According to DFT (r2SCAN), BiIn3Mg4 (Pmma) (remark: metallic, and in good metals electrons carry most of the heat) has a B/G of 5.11, a longitudinal wave velocity of 3.16 km/s, a transverse sound velocity of 1.25 km/s, an average speed of sound of 1.41 km/s, a Θ_D of 146 K and a κ_min of 0.38 W/m-K.
At the DFT (r2SCAN) level, La2Au3ZnGa4 (P-4m2) (remark: metallic, and in good metals electrons carry most of the heat) shows a B/G of 2.59, a longitudinal wave velocity of 3.88 km/s, a transverse sound velocity of 1.96 km/s, an average speed of sound of 2.19 km/s, a Θ_D of 238 K and a κ_min of 0.58 W/m-K.
According to DFT (r2SCAN), GaZr4C3 (P6_3/mmc) (remark: metallic, and in good metals electrons carry most of the heat) has a B/G of 1.35, a longitudinal wave velocity of 7.19 km/s, a transverse sound velocity of 4.39 km/s, an average speed of sound of 4.85 km/s, a Θ_D of 584 K and a κ_min of 1.5 W/m-K.
According to DFT (r2SCAN), K2NiF4-type TiSr2O4 has a B/G of 1.69, a longitudinal wave velocity of 7.05 km/s, a transverse sound velocity of 4.06 km/s, an average speed of sound of 4.51 km/s, a Θ_D of 562 K and a κ_min of 1.5 W/m-K.
According to r²SCAN+rVV10, Pd3La3Sb4 (I-43d) (remark: metallic, and in good metals electrons carry most of the heat) has a B/G of 3.55, a longitudinal wave velocity of 3.65 km/s, a transverse sound velocity of 1.65 km/s, an average speed of sound of 1.86 km/s, a Θ_D of 190 K and a κ_min of 0.45 W/m-K.
At the DFT (r2SCAN) level, Ta2La3N5Se2 (I4/mmm) shows a B/G of 1.71, a longitudinal wave velocity of 5.20 km/s, a transverse sound velocity of 2.98 km/s, an average speed of sound of 3.31 km/s, a Θ_D of 384 K and a κ_min of 0.94 W/m-K.
At the DFT (r2SCAN) level, Co2V2Y (I4/mmm) (remark: metallic, and in good metals electrons carry most of the heat) shows a B/G of 2.53, a longitudinal wave velocity of 5.82 km/s, a transverse sound velocity of 2.96 km/s, an average speed of sound of 3.31 km/s, a Θ_D of 397 K and a κ_min of 1.1 W/m-K.
At the DFT (r2SCAN) level, Sc3Mg2Ag4 (P-3m1) (remark: metallic, and in good metals electrons carry most of the heat) shows a B/G of 2.73, a longitudinal wave velocity of 4.33 km/s, a transverse sound velocity of 2.15 km/s, an average speed of sound of 2.41 km/s, a Θ_D of 266 K and a κ_min of 0.66 W/m-K.
At the r²SCAN+rVV10 level, AgAuTe (C2/m) (remark: metallic, and in good metals electrons carry most of the heat) shows a B/G of 2.65, a longitudinal wave velocity of 2.45 km/s, a transverse sound velocity of 1.23 km/s, an average speed of sound of 1.38 km/s, a Θ_D of 142 K and a κ_min of 0.33 W/m-K.
According to DFT (r2SCAN), Al3RhY4 (Pmm2) (remark: metallic, and in good metals electrons carry most of the heat) has a B/G of 2.30, a longitudinal wave velocity of 4.74 km/s, a transverse sound velocity of 2.49 km/s, an average speed of sound of 2.78 km/s, a Θ_D of 287 K and a κ_min of 0.65 W/m-K.
According to DFT (r2SCAN), IrSc2O6 (P4_2/mnm) has a B/G of 2.52, a longitudinal wave velocity of 7.06 km/s, a transverse sound velocity of 3.60 km/s, an average speed of sound of 4.03 km/s, a Θ_D of 529 K and a κ_min of 1.5 W/m-K.
According to DFT (r2SCAN), PtAsP (P2_1/c) (remark: metallic, and in good metals electrons carry most of the heat) has a B/G of 1.66, a longitudinal wave velocity of 5.53 km/s, a transverse sound velocity of 3.20 km/s, an average speed of sound of 3.55 km/s, a Θ_D of 408 K and a κ_min of 0.99 W/m-K.